rhombohedral RaGa2Br6 (radium gallium bromide) (R3), sheet, 2 monolayers by HSE06+D3(BJ) → calculated Eg^dir 4.377 eV